First-principles data

r2SCAN+rVV10 predicts that a sheet of Sn2TeSe6 (C2/m) (2 layers) has an electron affinity χ of 5.1 eV.
PBEsol gives the RaAs2O6(10-11) surface (P-31m, No. 162) (7.0 Å thick) an electron affinity χ of 2.8 eV.
r2SCAN gives the (110) surface of beryllium hydride (BeH2) (I-42d, No. 122) (5.6 Å thick) an electron affinity χ of 3.2 eV.
PBEsol predicts that the In2Ga2As3Sb(010) surface (Cm, No. 8) (8.4 Å thick) has an electron affinity χ of 3.9 eV.
HSE06 gives the (100) surface of Cs2MoOF5 (I4mm) (12.9 Å film) an electron affinity χ of 2.7 eV.
r2SCAN gives the point defect C_P in a sheet of CaPS3 (1 in every 6 substituted) (remark: doubtful: the cell's symmetry or starting geometry may have kept it from a lower structure) an electron affinity χ of 6.6 eV.
LDA predicts that the Pb3Sn2Se5(11-20) surface (R-3m, No. 166) (8.5 Å thick) has an electron affinity χ of 3.9 eV.
mBEEF gives the Ag2HgGeS3Te(010) surface (Cm, No. 8) (12.0 Å thick) an electron affinity χ of 4.9 eV.